formula & space group & case & method & result \\
\hline
BaLa2Ni & R3m & - & MACE-MPA-0 (machine-learned potential) & average volume per atom 37.8 Å^3/atom \\
LuScNb2O8 & Cm & on the lattice of LuAlNb2O8 & HSE06 & calculated energy gap 4.97 eV \\
Li5NBr2 & Immm & - & r²SCAN+D4 & average volume per atom 17.0 Å^3/atom \\
PtTeO4 & I-4 & - & PBEsol & average volume per atom 15.1 Å^3/atom \\